First-principles data

Crystal & Symmetry & Method & Result \\
\hline
Gd2O2(CN2) & P-3m1 & r²SCAN & elastic modulus c$_{11}$ 183 GPa; elastic modulus c$_{12}$ 88.3 GPa; elastic modulus c$_{13}$ 86.8 GPa; elastic modulus c$_{33}$ 228 GPa; elastic modulus c$_{44}$ 9.2 GPa; elastic modulus c$_{14}$ -3.0 GPa \\
Mo$_2$Cr$_3$B$_4$ & P2$_1$/c & r²SCAN & elastic modulus c$_{11}$ 550 GPa; elastic modulus c$_{12}$ 189 GPa; elastic modulus c$_{13}$ 192 GPa; elastic modulus c$_{22}$ 534 GPa; elastic modulus c$_{23}$ 174 GPa; elastic modulus c$_{33}$ 465 GPa \\
ordered LaTe$_{0.5}$Se$_{0.125}$S$_{0.375}$ & R$\bar{3}$m & r²SCAN+rVV10 & elastic modulus c$_{11}$ 113 GPa; elastic modulus c$_{12}$ 40.3 GPa; elastic modulus c$_{13}$ 54.4 GPa; elastic modulus c$_{33}$ 102 GPa; elastic modulus c$_{44}$ 56.0 GPa; elastic modulus c$_{14}$ -26.7 GPa \\
Ta5W4Zn & P4/mmm & r²SCAN & elastic modulus c$_{11}$ 333 GPa; elastic modulus c$_{12}$ 203 GPa; elastic modulus c$_{13}$ 173 GPa; elastic modulus c$_{33}$ 339 GPa; elastic modulus c$_{44}$ 69.3 GPa; elastic modulus c$_{66}$ 74.8 GPa \\
Ba$_2$In$_3$Ge & Cm & r²SCAN & elastic modulus c$_{11}$ 71.5 GPa; elastic modulus c$_{12}$ 16.0 GPa; elastic modulus c$_{13}$ 18.1 GPa; elastic modulus c$_{22}$ 69.4 GPa; elastic modulus c$_{23}$ 28.9 GPa; elastic modulus c$_{33}$ 48.6 GPa \\
InSb2Se & Pm & r²SCAN+rVV10 & elastic modulus c$_{44}$ 26.9 GPa; elastic modulus c$_{55}$ 14.4 GPa; elastic modulus c$_{66}$ 13.5 GPa; elastic modulus c$_{15}$ 9.3 GPa; elastic modulus c$_{25}$ -2.0 GPa; elastic modulus c$_{35}$ 3.2 GPa \\
CaMg$_{11}$Ag & C2/m & r²SCAN & elastic modulus c$_{46}$ 0.5 GPa \\
Cs$_2$Sc$_2$ZrS$_6$ & C2/m & r²SCAN+rVV10 & elastic modulus c$_{44}$ 19.0 GPa; elastic modulus c$_{55}$ 17.8 GPa; elastic modulus c$_{66}$ 33.4 GPa; elastic modulus c$_{15}$ -7.6 GPa; elastic modulus c$_{25}$ 8.3 GPa; elastic modulus c$_{35}$ -0.1 GPa \\
La$_2$Ir$_2$In & C2/c & r²SCAN & elastic modulus c$_{46}$ -3.6 GPa \\
Ba$_7$Ca$_5$ & Cmmm & r²SCAN & elastic modulus c$_{11}$ 14.9 GPa; elastic modulus c$_{12}$ 8.4 GPa; elastic modulus c$_{13}$ 9.2 GPa; elastic modulus c$_{22}$ 11.8 GPa; elastic modulus c$_{23}$ 10.5 GPa; elastic modulus c$_{33}$ 11.8 GPa \\
LaMg2P2 & P-3m1 & r²SCAN & elastic modulus c$_{11}$ 131 GPa; elastic modulus c$_{12}$ 43.7 GPa; elastic modulus c$_{13}$ 45.9 GPa; elastic modulus c$_{33}$ 126 GPa; elastic modulus c$_{44}$ 60.7 GPa; elastic modulus c$_{14}$ 8.4 GPa \\
Zr$_2$PdPtCu$_2$In$_2$ & P$\bar{4}$m2 & r²SCAN & elastic modulus c$_{11}$ 225 GPa; elastic modulus c$_{12}$ 81.7 GPa; elastic modulus c$_{13}$ 135 GPa; elastic modulus c$_{33}$ 171 GPa; elastic modulus c$_{44}$ 69.7 GPa; elastic modulus c$_{66}$ 18.0 GPa \\
RbCrUO$_6$(OH)·H$_2$O & P2$_1$/c & r²SCAN & elastic modulus c$_{11}$ 22.3 GPa; elastic modulus c$_{12}$ 15.2 GPa; elastic modulus c$_{13}$ 12.9 GPa; elastic modulus c$_{22}$ 38.7 GPa; elastic modulus c$_{23}$ 11.7 GPa; elastic modulus c$_{33}$ 42.5 GPa \\
Sr(VO)$_2$(PO$_4$)$_2$·4H$_2$O & Cc & r²SCAN+U & elastic modulus c$_{46}$ 1.4 GPa \\
HfRhIrPt & Pmmm & r²SCAN & elastic modulus c$_{44}$ 181 GPa; elastic modulus c$_{55}$ 187 GPa; elastic modulus c$_{66}$ 189 GPa \\
BaZn$_2$Ga$_2$ & P4/nmm & r²SCAN & elastic modulus c$_{11}$ 103 GPa; elastic modulus c$_{12}$ 16.0 GPa; elastic modulus c$_{13}$ 38.5 GPa; elastic modulus c$_{33}$ 80.9 GPa; elastic modulus c$_{44}$ 43.9 GPa; elastic modulus c$_{66}$ 26.3 GPa \\